Ti7CuAl6 [P2/m], Mo substituting for Ti (site 2 of 4), 1 in 14
functional: mBEEF
density of states N(E) averaged over approximately E_F ± 0.4 eV: 0.803 states/eV per atom

RhSb3Se8 [R-3m]
functional: rev-vdW-DF2
density of states N(E) averaged over approximately E_F ± 0.4 eV: 0.411 states/eV per atom

MnP-type PtSi, Cu atom occupying a Pt lattice site, with 25% copper
functional: HSE
density of states N(E) averaged over approximately E_F ± 0.4 eV: 0.227 states/eV per atom

CdO [Fm-3m], Te atom occupying a Cd lattice site, with 25% tellurium
functional: r2SCAN+rVV10
density of states N(E) averaged over approximately E_F ± 0.4 eV: 0.302 states/eV per atom

ZrNbCu2Si4 [P4mm], Sc atom occupying a Zr lattice site, 1 of 4 replaced
functional: WC
density of states N(E) averaged over approximately E_F ± 0.4 eV: 0.258 states/eV per atom

LiRhF6 [R-3]
functional: vdW-DF
density of states N(E) averaged over approximately E_F ± 0.4 eV: 0.516 states/eV per atom
DOS spin polarization near E_F: -81.61 %
maximum atom-resolved spin moment: 1.090 μB

Ca2Cu4ZnGe3 [P-4m2]
functional: vdW-DF2
density of states N(E) averaged over approximately E_F ± 0.4 eV: 0.404 states/eV per atom

V5BGe3 [P63/mcm]
functional: r²SCAN
density of states N(E) averaged over approximately E_F ± 0.4 eV: 0.689 states/eV per atom